Computed values

rhombohedral InGaZnO4 (R3m) with Sb substituting for 25% of the In (3.1×10²¹ dopants per cm³), crystalline, Ga and Zn in distinct layers, ordered neutral dopants, lattice constants fixed at pristine r2SCAN values, SOC neglected
functional: TASK on r2SCAN geometries
remark: not checked against measurements
mean energy of the Sb p level in the conduction band (above the valence band edge): 6.18 eV
bottom of the Sb p level in the conduction band (above the valence band edge): 5.12 eV
top of the Sb p level in the conduction band (above the valence band edge): 7.11 eV
filling of the Sb p level in the conduction band: 0.0 %
share on Sb of the Sb p level in the conduction band: 38 %

non-crystalline Al2O3 with 7.2 surface OH groups per square nanometer, MoCl5 adsorbed on a full inhibitor layer of hexanethiol (bound by HexSH + OH* → C6H13S* + H2O; 4.5 per nm²), 1.11 nm² supercell, gas pressure 10 Pa
functional: transition-state theory on HSE06-D3(BJ)//r2SCAN+rVV10
remark: not checked against measurements; its electronic state is in doubt; one patch of a glass that a learned potential made; the adsorbed precursor has a lower state, perhaps behind a barrier; the slab has a lower form; with estimated vibrations
log10 of the equilibrium fractional coverage by the intact molecule, ignoring reactions (400 °C): -9.3

trinickel aluminide (space group Pm-3m), B trapped at a vacancy of Al
functional: PBEsol on rescaled r2SCAN geometries
remark: not checked against measurements; run without spin, though r2SCAN would give the crystal moments
log10 of the vacancies per host atom needed to trap half of the B (100 °C): -11.2
log10 of the vacancies per host atom needed to trap half of the B (400 °C): -7.3
log10 of the vacancies per host atom needed to trap half of the B (800 °C): -5.5

zinc(II) sulfide (space group F-43m), coherent twin boundary on (111), rotation twin, p = 10×10²⁰ cm⁻³
functional: HSE06 on r2SCAN geometries
remark: not checked against measurements; the cell has little or no gap
fault energy: 2.8 mJ/m²

amorphous 1:2:1 indium-gallium-zinc oxide, O atom (of a hydroxyl; neighbours Zn at 2.02 Å (which has 5 O), Zn at 2.19 Å (4 O), In at 2.21 Å (5 O); H at 0.978 Å; 0.98 Å from the defect) at interstitial H (charge +1; as a hydroxyl; nearest metals Zn at 2.3 Å, Ga at 2.5 Å, In at 2.7 Å, Zn at 2.8 Å and Ga at 3.0 Å)
functional: DFT-r2SCAN
remark: not checked against measurements; a learned potential made the glass; includes a lasting rearrangement of the glass; without the cell's charged background, about 0.2 eV higher per unit of positive charge; with the core hole its sign may differ
initial-state O 1s binding-energy shift (relative to its element's mean in the defect-free film): 0.62 eV
initial-state O 1s binding-energy shift (relative to the same atom without the defect): 0.67 eV

a-InGaZnO4 (low density, 5.53 g/cc), Zn atom (bonded to 5 O; 3.78 Å from the defect) at an O vacancy holding two H (charge 0; as two H on metals; the missing O was bonded to 4 In; nearest metals In at 2.1 Å, In at 2.3 Å, In at 2.3 Å, In at 2.5 Å and Zn at 3.5 Å)
functional: HSE06 on r2SCAN geometries
remark: such values missed their lab check; a learned potential made the glass; the structure isn't a minimum in HSE06; the sign means little, as η is near 1
quadrupole coupling C_Q of ⁶⁷Zn: -6.3 MHz

freestanding ZrO2 membrane with (110) faces and 8 cation layers, derived from the polar oIII polymorph (Pca2_1), P ∥ c, 1 HF(ads) per face, 37 Å² cell
functional: r2SCAN+rVV10
remark: not checked against measurements; sensitive to the arrangement of H; the k-mesh can miss a band edge
electron affinity (from the bulk band edge, mean of both faces): 3.15 eV

the reaction MoCl4(g) + N2H4(g) → Mo(s) + N2(g) + 4 HCl(g)
functional: CCSD(T) with measured sublimation enthalpies
reaction enthalpy at 298 K: -1.62 eV

aqueous cleavage of the Ta-N bond of TaO(OH)2-NHTaO(OH)2 (a cluster model of the oxidised surface of a nitride of Ta) by HO2⁻ (keeping its O-O bond), 3 extra explicit H2O, [etchant] = 1 M, incoming ligand coordinates to the metal first
functional: ωB97M-V/SMD//B3LYP-D4
remark: this method missed its lab check; includes the metal's uptake of water; the metal may hold too few waters; forms with a further bridge, which can be much lower, were left out
electronic energy of the reactant complex relative to the separated reactants: -249.4 kJ/mol
electronic energy of the first transition state relative to the separated reactants (Ta-O forms and H transfer): -198.1 kJ/mol
electronic energy of the intermediate relative to the separated reactants (with the bond whole and a new group other than water on the metal): -260.2 kJ/mol
electronic energy of the second transition state relative to the separated reactants (Ta-N breaks): -205.3 kJ/mol
electronic energy of the product complex relative to the separated reactants: -268.8 kJ/mol

[V(NH3)(H2O)5]³⁺(aq), triplet state, octahedral geometry
functional: ωB97M-V/SMD//B3LYP-D4 with no outer waters
intrinsic atomic orbital charge on V: 1.57 e
intrinsic atomic orbital charge on the ammonia ligand: 0.28 e
mean intrinsic atomic orbital charge per water ligand: 0.23 e
intrinsic atomic orbital charge on the most positive H: 0.459 e
spin population on V: 2.00

F_i in a-Ga-Zn-O (Ga:Zn = 2:1), site where it relaxes to a fluoride ion in the -1 charge state, d(F–Zn) = 1.98 Å, d(F–Ga) = 2.21, 2.24 Å, EF = EC, μ_F = ½E(F2)
functional: HSE06 (relaxed in HSE06)
remark: a learned potential made the glass; not checked against measurements; one site in one model; includes a lasting rearrangement of the glass
formation energy (charge -1): -3.48 eV

V_O in TiN(001)/a-SiO2/TiN(001) with 1.7×10¹⁴ cm⁻² extra O, distance to the outermost electrode plane 10.1 Å, interface 1, in am-SiO2, coordination 2 Si, sheet density 8.6×10¹³ cm⁻²
functional: DFT-r2SCAN
remark: one site in one model
charge state at the electrode's Fermi level: 0.00 e
number of Bader electrons that the electrode gains from the defect: 0.00
shortest distance across the vacancy, Si-Si: 2.60 Å

H2S adsorbed on α-cristobalite SiO2(101) with 2.4 OSiMe3 and 2.4 OH per nm², coverage 0.61 per nm², intact
functional: r2SCAN+rVV10
remark: one of several forms of this termination
deformation energy of the surface: 0.12 eV
deformation energy of the adsorbate: 0.00 eV
interaction energy of the deformed adsorbate and surface: -0.60 eV
nonlocal dispersion term of the adsorption energy: -0.19 eV
zero-point energy change on adsorption: 0.07 eV
highest harmonic wavenumber of the adsorbate: 2669 cm-1

gaseous GeH(OH)⁻, doublet, anion of: hydrido(hydroxo)germanium
functional: ωB97X-D3(BJ)
harmonic wavenumber (mode 1 of 6 in ascending order): 275 cm-1
harmonic wavenumber (mode 2 of 6 in ascending order): 535 cm-1
harmonic wavenumber (mode 3 of 6 in ascending order): 679 cm-1
harmonic wavenumber (mode 4 of 6 in ascending order): 882 cm-1
harmonic wavenumber (mode 5 of 6 in ascending order): 1675 cm-1
harmonic wavenumber (mode 6 of 6 in ascending order): 3913 cm-1

Zr substituting for one Al atom in the top layer of Al/Ir-terminated IrAl(110)
functional: rev-vdW-DF2
remark: this method missed its lab check on pure metals
substitution energy (Zr taken from solid Zr, Al returned to solid Al): -0.34 eV
segregation energy (from the like site 4.4 Å deep, negative if this site is favored): -0.97 eV

aluminium nitride, complex formed by substitutional B on the Al site and a missing Al atom, charge -2, spin 1/2, about C1 symmetry, nucleus: N with 1 B at 1.68 Å and 3 Al at 1.92 to 1.94 Å, 2.5 Å from the atom with the most spin
functional: DFT-HSE06
principal ¹⁴N hyperfine value (smallest in size): 12.7 MHz
principal ¹⁴N hyperfine value (middle in size): 12.8 MHz
principal ¹⁴N hyperfine value (largest in size): 24.8 MHz
core-polarization part of the isotropic ¹⁴N hyperfine coupling: -3.69 MHz

carbon (space group Fd-3m), Sn substitutional, charge q = 0, n_def = 1×10²⁰ cm⁻³
functional: HSE06 (partly with r2SCAN force constants) + T-matrix and Boltzmann transport
remark: the same calculation in r2SCAN missed its lab check; from a small supercell, whose images affect the defect strongly
lattice thermal conductivity at 200 K: 685 W/(m K)
lattice thermal conductivity at 400 K: 473 W/(m K)
lattice thermal conductivity at 600 K: 434 W/(m K)

amorphous 2:1:2 indium-gallium-zinc oxide, O atom (neighbours Zn at 1.94 Å (which has 4 O), Ga at 1.96 Å (5 O), Zn at 2.03 Å (6 O), Zn at 2.07 Å (5 O)), melt-quench model no. 3, without defects
functional: DFT-r2SCAN
remark: not checked against measurements; a learned potential made the glass
initial-state O 1s binding-energy shift (relative to its element's mean in the defect-free film): -0.15 eV

cubic yttrium(III) oxide (space group Ia-3), H in an interstitial position, charge -1, atom: O with 4 Y at 2.21 to 2.29 Å, 2.5 Å from the defect
functional: DFT-r2SCAN
Bader charge of O (ground state): -1.45 e
change in the Bader charge of O (from the perfect crystal): 0.02 e

SiMe3(OEt) adsorbed on TiN(111), with a full layer of NH in the places of the next N, molecular adsorption, coverage 1.08 nm⁻²
functional: vdW-DF2
remark: not checked against measurements; an idealized termination
adsorption energy (negative if bound): -0.56 eV

non-crystalline HfO2 with 6.7 surface OH groups per square nanometer, reaction Hf(NMe2)4 → HfC8H24N4(H)* (in which the surface's O-H bond parts, with what it took from the surface in brackets; Hf(NMe2)4 = tetrakis(dimethylamido)hafnium) at a full inhibitor layer of hexanethiol (bound by HexSH + OH* → C6H13S* + H2O; 4.2 per nm²), less one molecule per cell,, 1.19 nm² supercell, gas pressure 10 Pa
functional: transition-state theory on optB88-vdW//r2SCAN+rVV10
remark: not checked against measurements; from a constrained structure, not a true saddle; one patch of a glass that a learned potential made; the product can fall back, so it assumes a further step that takes 1 s; the reference layer relaxed to a lower form; the top may be a constrained point on the way into the layer; with estimated vibrations
log10 of the net rate per site in s⁻¹, ignoring competing reactions (150 °C): -6.7
log10 of the net rate per site in s⁻¹, ignoring competing reactions (250 °C): -9.4
log10 of the net rate per site in s⁻¹, ignoring competing reactions (350 °C): -11.2

the reaction NH3* → NH2* + H* on Ru(0001) precovered with 1.3 (EtCp) per nm², 1.59 nm² cell
functional: r2SCAN+rVV10//rev-vdW-DF2
remark: not checked against measurements
reaction energy (each species adsorbed separately): -0.26 eV

wurtzite AlN with Zn on 16.7% of the cation sites and Hf on 16.7% of the cation sites, (0001) film at +2% biaxial strain, one quasi-random Al32Zn8Hf8N48 cell, single domain
functional: DFT-r2SCAN
remark: not checked against measurements
piezoelectric constant e33: 2.63 C/m²
piezoelectric constant e31: -0.50 C/m²
piezoelectric constant e15: -0.15 C/m²
piezoelectric constant e31,f of a clamped film: -1.90 C/m²

silicon-rich amorphous SiN:H network in which H makes up 13% of the atoms (Si52N56H16 cell), reaction Si-Si + HF → Si-F + H-Si of one molecule with one Si-Si bond, at one 2.34 Å bond picked as typical, with the attacked Si bonded to 3 N and 1 Si, and the leaving Si to 3 N and 1 Si at angles of 94°, 101° and 129° to the bond, in the product
functional: r2SCAN+rVV10
remark: the glass is a bond-switching model; other bonds change too
distance from the attacked Si to the leaving Si: 2.92 Å
distance from the attacked Si to the molecule's F: 1.81 Å
distance from the molecule's F to the transferred H: 2.37 Å
distance from the leaving Si to the transferred H: 1.49 Å

Ge(GeH3)2(OH)-GeH3 + H2O2 reaction in water (Ge–Ge bond oxidation, Ge cluster model), single-step oxidation in 1 M etchant, 3 extra water molecules treated explicitly
functional: PBE0-D3(BJ)/SMD//B3LYP-D4
remark: this method missed its lab check; B3LYP-D4 and ωB97M-V disagree, so the saddle may be misplaced; ωB97M-V's barriers for Ge and SiGe are far above those from measured etch rates
Gibbs energy barrier at 25 °C (largest rise from the reactants or any minimum reached first): 134.1 kJ/mol
log10 of the Eyring rate per bond in s⁻¹ (25 °C, 1 mol/L of etchant): -10.7

clean MgO(100), C atom (bonded to 3 H and C) of intact adsorbed EtOH, θ = 0.71 nm⁻²
functional: r2SCAN ΔSCF on r2SCAN+rVV10 geometries
core-level C 1s binding energy (from the vacuum level of the adsorbate-free surface, calibrated to one measured line): 289.95 eV

polar orthorhombic (Pca21) HfO2 with La on 6.25% of the cation sites and compensating vacancies on 1.56% of the O sites, (001) film at -3% biaxial strain, one quasi-random Hf30La2O63 cell
functional: r2SCAN+rVV10
effective coordination number of La: 6.6
mean bond length of La: 2.387 Å
effective coordination number of Hf: 6.6
mean bond length of Hf: 2.106 Å
effective coordination number of O: 3.3
mean bond length of O: 2.109 Å

SiBr2I_ads → SiBr2_ads + I_ads on silicon-terminated TaSi2(10-12)
functional: harmonic transition-state theory on rev-vdW-DF2
remark: this method missed its lab check on barriers
log10 of the forward rate constant in s⁻¹ (200 °C): 11.7
log10 of the forward rate constant in s⁻¹ (300 °C): 11.8
log10 of the forward rate constant in s⁻¹ (400 °C): 11.9

dimerized Si0.5Ge0.5(100)-(2×1) with all dimer atoms singly capped by chlorine, etch step (*Ge)2(*SiCl)GeCl + HCl(g) → (*Ge)2GeCl2 + *SiHCl (HCl breaking the Ge-Si dimer bond), target Ge bound before the step to Cl at 2.16 Å, Si at 2.47 Å and two Ge neighbours at 2.44 and 2.45 Å, 2.47 Å bond severed, in-plane cell area 1.22 nm²
functional: r2SCAN+rVV10
remark: one random arrangement of the alloy
Ge-Cl distance at the transition state (a bond that the reaction forms): 3.17 Å
Si-H distance at the transition state (a bond that the reaction forms): 1.71 Å
Cl-H distance at the transition state (a bond that the reaction breaks): 1.85 Å
Ge-Si distance at the transition state (a bond that the reaction breaks): 3.05 Å
lower bound on the transition state's imaginary frequency: 717 cm-1

gallium mononitride, complex formed by a missing Ga atom and F in an interstitial position, charge -1, spin 1/2, about C1 symmetry, nucleus: N with 3 Ga at 1.91 to 1.93 Å, with the most spin
functional: DD-PBE0 on HSE06 geometries
isotropic ¹⁴N hyperfine coupling a: 33.7 MHz
axial ¹⁴N hyperfine coupling b (A∥ = a + 2b): 38.3 MHz
quadrupole coupling eQVzz/h of ¹⁴N: 3.86 MHz
net spin on the atom (in its Voronoi cell): 0.819 electrons

O on N's site in a stack of amorphous SiO2 between TaN(001) electrodes with 4.0 more O per nm², in the electrode's outer plane at interface 1, at a site bonded to 5 Ta, 8.0×10¹³ per cm²
functional: DFT-r2SCAN
remark: one site in one model; not checked against measurements
formation energy at the electrode's Fermi level (against O2 molecules and N2 molecules): -1.83 eV

S-site-doped 2H-MoS2 (P63/mmc) with an atomic ratio P/(S + P) of 2.08% (7.7×10²⁰ cm⁻³), layered bulk, neutral dopants in a periodic supercell, undoped r2SCAN+rVV10 lattice parameters, without SOC
functional: HSE06 on r2SCAN+rVV10 geometries
remark: this method missed its lab check
optical effective mass of the holes: 0.806 m_e
unscreened plasma energy: 1.15 eV